Calculated properties

monoclinic gallium sesquioxide, pair made of In incorporated on the Ga sublattice and S incorporated on the O sublattice (InGa–SO), charge +1, spin 1/2, on the O site with 3 Ga at a mean 1.91 Å and the Ga site with 6 O at a mean 2.00 Å, about C1 symmetry, nucleus: O with 3 Ga at 1.89 to 2.09 Å, 2.39 Å from the atom with the most spin by HSE (remark: this charge is never the stable one) -> ¹⁷O isotropic hyperfine coupling constant -100 MHz, uniaxial hyperfine constant b of the oxygen-17 nucleus (A∥ = a + 2b) -58.3 MHz, Voronoi spin population of the atom 0.355 electrons, s-projected spin magnetization within the atom's PAW sphere 0.014 electrons, p-orbital spin population in the atom's PAW sphere 0.306 electrons
hydroxylated α-Al2O3(0001), with 15.3 bridging OH per nm², band of the Al-O stretch of OH bonded to two Al and Hf (mixed with the motion of the slab's own bonds; antisymmetric Al-O stretch of OH bonded to two Al; the lower in wavenumber of 2 such; one mode per cell) at the reacting site before the step O-H* + (O)2HfCl2* → (O)3HfCl* + HCl (earlier: HfCl4 binds at O-H and loses Cl as HCl, then the grafted group loses Cl as HCl to another O-H), 1.4 nm² cell by r²SCAN+rVV10 (remark: such values missed their lab check in r2SCAN+rVV10; less sure, as it couples to atoms that were held) -> harmonic frequency 603 cm⁻¹